First-principles data

* the reaction Ta(CH3OH)N* → TaN* + CH3OH* on N-terminated ε-TaN(10-11): harmonic transition-state theory on RPBE//rev-vdW-DF2 base-10 logarithm of the forward reaction rate constant in s⁻¹ at 200 °C 3.7, base-10 logarithm of the forward reaction rate constant in s⁻¹ at 300 °C 5.2, base-10 logarithm of the forward reaction rate constant in s⁻¹ at 400 °C 6.4, log₁₀(k_−1/s⁻¹), reverse step, per site with θ = 1 for each reacting adsorbate, T = 300 °C 5.0
* the reaction Ru(cymene)(tmm)* → Ru(CH2C(CH)CH2)(cymene)* + H* on Ru(0001) precovered with 10.1 H per nm², 1.59 nm² cell, cymene: p-cymene, tmm: trimethylenemethane: harmonic transition-state theory on r2SCAN+rVV10//rev-vdW-DF2 (remark: the same calculation in rev-vdW-DF2 missed its lab check on clean surfaces' barriers; the search may have missed a lower arrangement of the layer; may be too fast, as any rise to the separated fragments isn't counted) base-10 logarithm of the forward reaction rate constant in s⁻¹ at 200 °C 10.0, base-10 logarithm of the forward reaction rate constant in s⁻¹ at 300 °C 10.5, base-10 logarithm of the forward reaction rate constant in s⁻¹ at 400 °C 10.9
* cyclo[C(CH2CH3)(SiI2)CHCHCHCH]* → cyclo[C(CH2CH3)(SiI)CHCHCHCH]* + I* on the Ni/Si-terminated NiSi(010) surface (axes b < a < c): harmonic transition-state theory on RPBE//rev-vdW-DF2 (remark: may include a sideways shift of the top layer, which this method favours) base-10 logarithm of the forward reaction rate constant in s⁻¹ at 200 °C 10.2, base-10 logarithm of the forward reaction rate constant in s⁻¹ at 300 °C 10.6, base-10 logarithm of the forward reaction rate constant in s⁻¹ at 400 °C 10.9, log₁₀(k_−1/s⁻¹), reverse step, per site with θ = 1 for each reacting adsorbate, T = 300 °C 7.1
* dissociation of adsorbed N2H4 into 2 adsorbed NH2 on Mo(321) at a Br precoverage of 6.3 nm⁻², slab cell with a surface area of 1.11 nm²: harmonic transition-state theory on RPBE//rev-vdW-DF2 base-10 logarithm of the forward reaction rate constant in s⁻¹ at 200 °C 7.7, base-10 logarithm of the forward reaction rate constant in s⁻¹ at 300 °C 8.7, base-10 logarithm of the forward reaction rate constant in s⁻¹ at 400 °C 9.3, log₁₀(k_−1/s⁻¹), reverse step, per site with θ = 1 for each reacting adsorbate, T = 300 °C -16.8
* dissociation of adsorbed CH3OH into adsorbed CH3O and H on the Ir(111) surface precovered with 1.9 MeCp ligands per nm², 1.61 nm² cell: harmonic transition-state theory on RPBE//rev-vdW-DF2 base-10 logarithm of the forward reaction rate constant in s⁻¹ at 200 °C 2.3, base-10 logarithm of the forward reaction rate constant in s⁻¹ at 300 °C 3.8, base-10 logarithm of the forward reaction rate constant in s⁻¹ at 400 °C 4.9, log₁₀(k_−1/s⁻¹), reverse step, per site with θ = 1 for each reacting adsorbate, T = 300 °C 10.2
* the reaction Si2H6* → SiH3SiH2* + H* on Si-terminated CoSi2(111) precovered with 1.3 iPr-amd per nm², 1.49 nm² cell, iPr-amd: N,N'-diisopropylacetamidinate: harmonic transition-state theory on RPBE//rev-vdW-DF2 (remark: the reactant is unbound in this method, so this means little) base-10 logarithm of the forward reaction rate constant in s⁻¹ at 200 °C -5.8, base-10 logarithm of the forward reaction rate constant in s⁻¹ at 300 °C -2.8, base-10 logarithm of the forward reaction rate constant in s⁻¹ at 400 °C -0.7
* dissociation of adsorbed Al(C2H5)3Cl into Al(C2H5)3* and Cl* on Al-terminated ZrAl3(110) (D0₂₃ structure): harmonic transition-state theory on optB88-vdW//rev-vdW-DF2 (remark: the same calculation in rev-vdW-DF2 missed its lab check on barriers; only an estimate, as no saddle converged; further bonds break past the saddle) base-10 logarithm of the forward reaction rate constant in s⁻¹ at 200 °C 9.8, base-10 logarithm of the forward reaction rate constant in s⁻¹ at 300 °C 10.4, base-10 logarithm of the forward reaction rate constant in s⁻¹ at 400 °C 10.8, log₁₀(k_−1/s⁻¹), reverse step, per site with θ = 1 for each reacting adsorbate, T = 300 °C 8.6
* surface reaction Rh(cyclo[C(CHCH3)CHCHCHCH])(chd)(ads) → Rh(chd)(ads) + cyclo[C(CHCH3)CHCHCHCH](ads) on Rh(111), chd: 1,3-cyclohexadiene: harmonic transition-state theory on r2SCAN+rVV10//rev-vdW-DF2 (remark: the same calculation in rev-vdW-DF2 missed its lab check on barriers; an adsorbate's ring lies on the surface, and has nearly left its metal; the slab's lower magnetic state isn't used) base-10 logarithm of the forward reaction rate constant in s⁻¹ at 200 °C 6.9, base-10 logarithm of the forward reaction rate constant in s⁻¹ at 300 °C 8.1, base-10 logarithm of the forward reaction rate constant in s⁻¹ at 400 °C 8.9